DFT results

compound, case, functional, remark, result
SnCl4 on clean Ru(0001), "coverage 0.99 per nm², reacted: split into Sn (on Ru) and 4 × Cl (on Ru), 4 Sn-Cl bonds opened", r2SCAN+rVV10, -, d_min(Sn_ads-Ru_surf) 2.64 Å; d_min(Cl_ads-Ru_surf) 2.44 Å
Sn(NMe2)4 adsorbed on bare RuAl(110), "coverage 1.00 per nm², intact", r2SCAN+rVV10, "partly dissociated, with a bond stretched by over 18%; at best metastable, as a reacted form is lower in r2SCAN+rVV10", d_min(Sn_ads-Ru_surf) 2.92 Å; d_min(Sn_ads-Al_surf) 2.89 Å; d_min(C_ads-Ru_surf) 2.51 Å; d_min(N_ads-Ru_surf) 2.14 Å; d_min(H_ads-Ru_surf) 1.92 Å; maximum adsorption-induced Sn–N bond length change 0.395 Å